First-principles data

an antiparallel bilayer of CdCl2 on SnSe2 sliding from AbC AcB to AbC BaC stacking, sites lettered from the bottom, anions in capitals, strained to a common lattice; rev-vdW-DF2 (remark: not checked against measurements); lattice constant a: 3.836 Å; change in the electrostatic potential offset (upper vacuum plateau minus lower): -8.8 mV; half the magnitude of the change in 2D out-of-plane polarization on switching: 0.039 pC/m
HfSSe on HfSe$_{2}$ with the Se plane at the interface (Se-Hf-S upward), sliding from AbC AcB to AbC BaC stacking, sites lettered from the bottom, anions in capitals, strained to a common lattice; optB86b-vdW (remark: not checked against measurements); lattice constant a: 3.698 Å; change in the electrostatic potential offset (upper vacuum plateau minus lower): -164.1 mV; half the magnitude of the change in 2D out-of-plane polarization on switching: 0.726 pC/m
bilayer of GaSe-type Ga2SSe (S-Ga-Ga-Se from the bottom) on GaS sliding from AbbA BaaB to AbbA CbbC stacking, sites lettered from the bottom, anions in capitals, strained to a common lattice; r2SCAN+rVV10 (remark: not checked against measurements); lattice constant a: 3.618 Å; biaxial strain ε applied to the GaS layer: 1.18 %; biaxial strain of the GaSe-type Ga2SSe (S-Ga-Ga-Se from the bottom) layer: -1.25 %; magnitude of the electrostatic potential step across a lone GaSe-type Ga2SSe layer on this lattice: 0.214 V; change in the electrostatic potential offset (upper vacuum plateau minus lower): 0.7 mV; half the magnitude of the change in 2D out-of-plane polarization on switching: 0.003 pC/m
two-layer WSSe stack with atomic planes S, W, Se, Se, W, S from bottom to top, under interlayer sliding from AbA BcB into AbA CaC stacking, under a vertical pressure of 1 GPa, sites lettered from the bottom, anions in capitals; optB86b-vdW (remark: not checked against measurements); lattice parameter fixed to that of the isolated monolayer: 3.232 Å; change in the electrostatic potential offset (upper vacuum plateau minus lower): 98.1 mV; half the magnitude of the change in 2D out-of-plane polarization on switching: 0.434 pC/m; 2D elastic stiffness c$_{11}$ (single layer): 138.3 N/m; 2D elastic stiffness c$_{12}$ (single layer): 26.7 N/m
bilayer of GaSe-type GaInS2 (S-In-Ga-S from the bottom) on SnS2 sliding from AbC AccA to AbC BaaB stacking, sites lettered from the bottom, anions in capitals, strained to a common lattice; r2SCAN+rVV10 (remark: not checked against measurements); lattice constant a: 3.682 Å; biaxial strain ε applied to the SnS$_{2}$ layer: 0.74 %; biaxial strain of the GaSe-type GaInS2 (S-In-Ga-S from the bottom) layer: -0.74 %; magnitude of the electrostatic potential step across a lone GaSe-type GaInS2 layer on this lattice: 0.437 V; change in the electrostatic potential offset (upper vacuum plateau minus lower): -22.7 mV; half the magnitude of the change in 2D out-of-plane polarization on switching: 0.101 pC/m